{"formula": "(11-20)-oriented GaAlAs2 surface", "sg": "P3m1, No. 156", "case": "film thickness 8.0 Å", "xc": "PBE+D3", "calculated lowest direct bandgap [eV]": 1.743}
{"formula": "W3Ag2", "sg": "Fmmm, No. 69", "xc": "AM05", "remark": "doubtful: it includes the strain energy of another functional's geometry", "formation enthalpy [eV atom⁻¹]": 0.28}
{"formula": "BaSn", "sg": "Cmcm", "case": "(100) surface, 8.1 Å film", "xc": "MS2", "N(E) within ~0.2 eV of EF [states/eV per atom]": 1.089}
{"formula": "(111)-oriented bcc In surface", "case": "film thickness 10.7 Å", "xc": "SCAN", "workfunction [eV]": 3.98, "lab value": "In (I4/mmm): work function 4.1 eV"}
{"formula": "Hg2TeS", "sg": "P-4m2, No. 115", "xc": "r2SCAN meta-GGA", "bulk modulus [GPa]": 48}
{"formula": "ScInSiGeO7", "sg": "P1, No. 1", "case": "N_{O} (site 2 of 7), 1/21 substitution", "xc": "DFT (PBE)", "energy of substitution [eV]": 4.75}
{"formula": "ZrTa2C3", "sg": "P-3m1, No. 164", "xc": "DFT (PBEsol)", "lattice parameter along the a axis [Å]": 3.186, "c-axis length [Å]": 7.824}
{"formula": "Ta2NbGe4Si2", "sg": "C222, No. 21", "xc": "DFT (PBEsol)", "bulk modulus [GPa]": 173}
{"formula": "CoRh3Ag2Cu2", "sg": "P1, No. 1", "xc": "DFT (PBEsol)", "mean interatomic distance between rhodium and its 12 nearest neighbouring atoms [Å]": 2.678}
{"formula": "(110)-oriented ZrTi4N5 surface", "sg": "I4/mmm, No. 139", "case": "film thickness 8.5 Å", "xc": "DFT-LDA", "surface energy per unit area [J m-2]": 1.61}
{"formula": "Hf6CN5", "sg": "C2/m", "xc": "r2SCAN meta-GGA", "mean interatomic distance between hafnium and its 6 nearest neighbouring atoms [Å]": 2.267}
{"formula": "ilmenite-type CdSnO3", "xc": "DFT (PBE)", "remark": "doubtful: it includes the strain energy of another functional's geometry", "formation enthalpy [eV atom⁻¹]": -1.34}
{"formula": "(100)-oriented tetragonal HfO2 surface", "case": "film thickness 7.2 Å", "xc": "HSE06@PBE", "E_vac − E_VBM [eV]": 7.13}
{"formula": "(100)-oriented Re2RuPtSi2 surface", "sg": "Pmn2_1, No. 31", "case": "film thickness 5.9 Å", "xc": "DFT (PBE)", "N(E) within ~0.2 eV of EF [states/eV per atom]": 0.638}
{"formula": "(11-20)-oriented wurtzite GaAs surface", "sg": "P6_3mc, No. 186", "case": "film thickness 6.0 Å", "xc": "DFT (PBEsol)", "E_vac − E_VBM [eV]": 5.34, "lab value": "GaAs (F-43m): ionisation energy 5.5 eV (sum of gap and electron affinity)"}
{"formula": "(010)-oriented orthorhombic CsPbBr3 surface", "case": "film thickness 9.1 Å", "xc": "HSE06 hybrid DFT", "calculated lowest direct bandgap [eV]": 4.098}